r2SCAN meta-GGA gives BeHg3Te4 (space group P-43m) (remark: without LO-TO splitting) a maximum zone-center phonon frequency (no LO-TO splitting) of 385 cm^-1.
HISS gives Lu4Ir2AgAuC2 (space group #139) a V/N of 18.2 Å³ per atom.
DFT (PBEsol) predicts that InAl6P4Sb3 (space group Cm) has a Hill-averaged shear modulus GH of 35.06 GPa, a polycrystalline Young's modulus (Hill) of 89.48 GPa, a largest normal-mode wavenumber at the simulation cell's Brillouin-zone center of 423.8 cm^-1, a VRH Poisson's ratio of 0.276, an empirical Vickers hardness estimate of 5.295 GPa and an aggregate compressional wave velocity VP of 5.516 km/s.
DFT (PBEsol) predicts that magnesium metavanadate (MgV2O6) (space group #12) (remark: doubtful: the cells may differ in a second way, such as a distortion that only some of them made, so their differences needn't come from the stated change) has a κl,avg (300 K) of 3.010 W/mK and a direction-averaged lattice contribution to the thermal conductivity at 300 K with every element isotopically pure of 3.016 W/mK.
r2SCAN meta-GGA predicts that PdPbF6 (space group #148) (biaxially strained by +2% in the (0001) plane) has a cell length c of 14.96 angstrom, a mass density of 5.608 g/cm3, an average nearest-neighbour interatomic distance of 1.986 angstrom, a min. Pb–1NN distance of 2.458 angstrom, a maximum distance from Pb to its first-shell neighbors of 2.458 angstrom and an εzz (z normal to the (0001) plane) of -1.410 %.
WC+SOC gives HfTiAl2 (space group P4/mmm) (+4.5% shear strain between [001] and [110]) a DOS near EF (about ±0.2 eV) of 0.841 states/eV per atom and an avg. Fermi velocity vF of 3.907 10⁵ m/s.
r²SCAN+SOC gives MgPtCu2 (space group #123) a V/N of 13.5 Å³ per atom.
DFT-LDA gives CaMg3Te4 (space group #221) a B0 of 50 GPa.
r2SCAN meta-GGA predicts that molybdenum dinitride (MoN2) (space group #194) has a V/N of 9.5 Å³ per atom.
DFT (PBEsol) predicts that Cs2NaRhF6 (space group #225) ((001) biaxial strain, ε∥ = +4.5%, ε⊥ = 0) has a lowest optical phonon frequency at Γ (imaginary shown as negative) of 58.93 cm^-1, a relative permittivity εr (electronic contribution, averaged over directions) of 2.503, a static refractive index n(0) averaged over directions of 1.582 and a birefringence (ne − no) of -0.003.
HSE06 hybrid DFT predicts that copper germanium telluride (Cu2GeTe3) (space group #44) has a DOS near EF (about ±0.2 eV) of 0.072 states/eV per atom.
HSE06 hybrid DFT predicts that Sc2PtGa3 (space group #156) has a lowest optical phonon frequency at Γ (imaginary shown as negative) of 98.76 cm^-1.
PET-OMat-S (machine-learned potential) predicts that ScAlGe (space group #139) (remark: without LO-TO splitting) has a maximum zone-center phonon frequency (no LO-TO splitting) of 304 cm^-1.
HSE06 hybrid DFT predicts that CaAgAuIn (space group #216) has a DOS near EF (about ±0.4 eV) of 0.340 states/eV per atom and an energy relative to the composition-weighted average of CaAg2In and CaAu2In in their Fm-3m forms of -10.88 meV/atom.
r2SCAN meta-GGA predicts that La3Y3InGa2Ge3 (space group #5) (biaxially strained by -1.5% in the (001) plane) has a maximum distance from Ge to its first-shell neighbors of 2.748 angstrom and an εzz (z normal to the (001) plane) of 0.863 %.
HSE06 hybrid DFT gives AlPS2Se2 (space group C2) a computed energy gap of 2.74 eV.
HSEsol+SOC predicts that Ge2SnS2Te (space group #156) has a computed direct gap Eg,dir of 0.480 eV.
PBEsol on HSE06 bands + spin-orbit coupling predicts that Te2Se (space group #160) (biaxially strained by -3% in the (0001) plane) has an isotropically averaged electron mobility μe at 300 K of 490.4 cm² V⁻¹ s⁻¹, a directionally averaged electron mobility in the plane of the applied strain at T = 300 K of 566.2 cm² V⁻¹ s⁻¹, an electron drift mobility at 300 K, perpendicular to the strain plane of 338.8 cm² V⁻¹ s⁻¹, a hole mobility at 300 K averaged over x, y and z of 45.69 cm² V⁻¹ s⁻¹, a 300 K average hole mobility in the plane of the applied strain of 47.94 cm² V⁻¹ s⁻¹ and a μp normal to the strained plane at 300 K of 41.20 cm² V⁻¹ s⁻¹.
DFT (PBEsol) gives RbLuTe2 (space group #194) an elastic constant C13 of 18.58 GPa, an elastic constant C33 of 54.98 GPa, an elastic constant C44 of 19.81 GPa, a VRH Poisson's ratio of 0.250, an aggregate compressional wave velocity VP of 2.994 km/s and a transverse elastic wave velocity in the polycrystal of 1.730 km/s.
HSE06 hybrid DFT gives Ba2AgP (space group R3m) a computed energy gap of 1.24 eV.
DFT (PBEsol) predicts that KAs4O6Br (space group P6/mmm) has a lowest optical phonon frequency at Γ (imaginary shown as negative) of 26.47 cm^-1.
HSE06+BSE predicts that ScGaAl2N4 (space group P3m1) has an Eb (lowest direct exciton) of 0.344 eV, an energy of the lowest optically active exciton of 3.921 eV and a n_BSE(589 nm) of 2.445.
HISS+SOC gives Cd4ZnS4Se (space group #160) a computed direct gap Eg,dir of 2.448 eV.
DFT (PBEsol) predicts that ZrAuAl (space group #38) (remark: doubtful: it relaxed to a cell whose proportions differ from the given one's by over 8%) has a V/N of 18.1 Å³ per atom.